r2SCAN+rVV10 predicts that trigonal AlSiO3 in P-31m has a computed V(dE_g/dV) of -3.42 eV, a hydrostatic pressure coefficient of Eg of 20.6 meV per GPa and a computed direct-gap volume deformation potential aV of -3.19 eV.
DFT-r2SCAN predicts that tetragonal ordered Mg0.5Zn0.5SiP2 in I-4 has a computed V(dE_g/dV) of 2.52 eV, a hydrostatic pressure coefficient of Eg of -29.2 meV per GPa and a computed direct-gap volume deformation potential aV of 2.52 eV.